{"compound": "GaMg₂NiO₆", "space_group": "R3", "system": "+0.5% (0001) biaxial strain", "method": "r2SCAN", "unit cell dimension a [angstrom]": 5.044, "cell length c [angstrom]": 13.06, "calculated density [g/cc]": 4.727, "nearest-neighbor distance averaged over all atoms [angstrom]": 1.910, "shortest O–neighbor distance in the first coordination shell [angstrom]": 1.863, "largest O–ligand distance in the first coordination shell [angstrom]": 2.116}
{"compound": "Al₅GaN₅Sb", "space_group": "P3m1", "method": "r²SCAN+rVV10", "unit cell dimension a [angstrom]": 3.100, "cell length c [angstrom]": 18.84, "calculated density [g/cc]": 4.197, "nearest-neighbor distance averaged over all atoms [angstrom]": 1.966}
{"compound": "AgGa₄Ni", "space_group": "P4/mmm", "system": "uniaxially strained by -1% along [001]", "method": "r2SCAN", "unit cell dimension a [angstrom]": 4.028, "cell length c [angstrom]": 6.200, "calculated density [g/cc]": 7.354, "nearest-neighbor distance averaged over all atoms [angstrom]": 2.466, "shortest Ni–neighbor distance in the first coordination shell [angstrom]": 2.425, "largest Ni–ligand distance in the first coordination shell [angstrom]": 2.425}
{"compound": "AgCu₂Ru", "space_group": "P2/m", "method": "r2SCAN", "unit cell dimension a [angstrom]": 4.702, "cell parameter along the b axis [angstrom]": 2.545, "cell length c [angstrom]": 4.932, "calculated density [g/cc]": 10.24, "nearest-neighbor distance averaged over all atoms [angstrom]": 2.545, "conventional-cell β [degrees]": 112.6}
{"compound": "CrNi₈", "space_group": "I4/mmm", "method": "r2SCAN", "unit cell dimension a [angstrom]": 7.447, "cell length c [angstrom]": 3.492, "calculated density [g/cc]": 8.943, "nearest-neighbor distance averaged over all atoms [angstrom]": 2.463}
{"compound": "NiPt₄RuSi₄", "space_group": "Amm2", "method": "r2SCAN", "unit cell dimension a [angstrom]": 7.345, "cell parameter along the b axis [angstrom]": 3.187, "cell length c [angstrom]": 12.19, "calculated density [g/cc]": 12.25, "nearest-neighbor distance averaged over all atoms [angstrom]": 2.436, "shortest Ru–neighbor distance in the first coordination shell [angstrom]": 2.390}
{"compound": "Ga2AlP3", "space_group": "Cm", "system": "+2% biaxial strain in the (010) plane", "method": "r2SCAN", "unit cell dimension a [angstrom]": 14.61, "cell parameter along the b axis [angstrom]": 3.810, "cell length c [angstrom]": 9.383, "calculated density [g/cc]": 3.428, "nearest-neighbor distance averaged over all atoms [angstrom]": 2.374, "shortest Al–neighbor distance in the first coordination shell [angstrom]": 2.372}
{"compound": "Co₂Sb₂Zr", "space_group": "P3̄m1", "system": "at 3 GPa", "method": "r2SCAN", "unit cell dimension a [angstrom]": 4.295, "cell length c [angstrom]": 5.575, "calculated density [g/cc]": 8.440, "nearest-neighbor distance averaged over all atoms [angstrom]": 2.572, "shortest Sb–neighbor distance in the first coordination shell [angstrom]": 2.520, "largest Sb–ligand distance in the first coordination shell [angstrom]": 2.621}
{"compound": "Ag₆GaZn", "space_group": "P6̄m2", "system": "at 3 GPa", "method": "r2SCAN", "unit cell dimension a [angstrom]": 5.684, "cell length c [angstrom]": 4.643, "calculated density [g/cc]": 9.999, "nearest-neighbor distance averaged over all atoms [angstrom]": 2.818, "shortest Zn–neighbor distance in the first coordination shell [angstrom]": 2.832, "largest Zn–ligand distance in the first coordination shell [angstrom]": 2.842}
{"compound": "BV₂", "space_group": "I4/mcm", "system": "at 20 GPa", "method": "r2SCAN", "unit cell dimension a [angstrom]": 5.213, "cell length c [angstrom]": 4.301, "calculated density [g/cc]": 6.404, "nearest-neighbor distance averaged over all atoms [angstrom]": 2.201, "shortest V–neighbor distance in the first coordination shell [angstrom]": 2.227, "largest V–ligand distance in the first coordination shell [angstrom]": 2.757}
{"compound": "In3AlP2Sb2", "space_group": "Amm2", "system": "+2% uniaxial strain along [100]", "method": "r2SCAN", "unit cell dimension a [angstrom]": 4.433, "cell parameter along the b axis [angstrom]": 8.613, "cell length c [angstrom]": 12.15, "calculated density [g/cc]": 4.847, "nearest-neighbor distance averaged over all atoms [angstrom]": 2.579, "shortest P–neighbor distance in the first coordination shell [angstrom]": 2.439}
{"compound": "Cl₆CoNi", "space_group": "P3̄1m", "system": "uniaxially strained by +3% along [0001]", "method": "rev-vdW-DF2", "unit cell dimension a [angstrom]": 5.862, "cell length c [angstrom]": 5.808, "calculated density [g/cc]": 3.173, "nearest-neighbor distance averaged over all atoms [angstrom]": 2.252, "shortest Co–neighbor distance in the first coordination shell [angstrom]": 2.244, "largest Co–ligand distance in the first coordination shell [angstrom]": 2.244}